Mg3CrPt12 (No. 123), magnesium-site zinc (ZnMg) (site 1 of 2), substitution level 1/6 / PBEsol / N(E) within ~0.4 eV of EF 0.824 states/eV per atom / near-EF spin polarization 15.94 % / net spin magnetization integrated over the cell 3.872 μ_B / maximum spin magnetic moment on a single atom 2.251 μ_B